Computed values

Zr3In in Pm-3m, species: O2 | r2SCAN+rVV10 | exothermicity of the O₂ uptake reaction 11.58 eV per molecule | O₂ mass uptake (step 1) 2.7 %